First-principles data

gaseous PtCl2(CO)⁻ (doublet, anion of: carbonyldichloroplatinum) was studied in ωB97X-D3(BJ), where its shortest Pt–Cl bond length (central atom to ligand) equals 2.322 Å, its maximum centre-to-ligand Pt–Cl distance equals 2.422 Å, its distance between the platinum and carbon atoms equals 1.826 Å, its smallest C–Pt–Cl valence angle equals 94 °, its θ$_{max}$(C–Pt–Cl) equals 165 ° and its θ(Cl–Pt–Cl) equals 102 °.